Simulation summary

SiGe (space group C2/c, #15), at 0.5 GPa by r²SCAN -> average volume per atom 21 Å^3/atom